Computed values

| Compound | Symmetry | Case | Method | Remark | Defect–dislocation binding energy, positive for attraction [eV] |
|---|---|---|---|---|---|
| cubic molybdenum | Im-3m | Ir replacing Mo at a ⟨100⟩ dislocation of edge character, b = ⟨100⟩, line direction ⟨011⟩, slip plane (011), defect spacing of 8.9 Å along the line | GGA-PBEsol | the same calculation in r2SCAN missed its lab check in other metals | 1.41 |